Q: What does MS2 give for L12 Ni3Ge (Pm-3m)?
A: The ⟨v$_F$⟩ is 1.764 10⁵ m/s.

Task: estimate the PBEsol result for rock-salt EuS.
Answer: ⟨v$_F$⟩ 1.494 10⁵ m/s and largest local magnetic moment (spin contribution) 6.748 μ_B

Task: estimate the LDA result for NiAs-type MnTe.
Answer: ⟨v$_F$⟩ 2.897 10⁵ m/s and largest local magnetic moment (spin contribution) 3.944 μ_B
In experiments on it, the ordered moment is 5 μB (NiAs type, for Mn).

Q: What does PBEsol give for CuAl$_3$ (R$\bar{3}$m, rhombohedral) (biaxial ε$_∥$ = +0.5%, (11$\bar{2}$0) plane) (remark: doubtful)?
A: The ⟨v$_F$⟩ is 10.23 10⁵ m/s.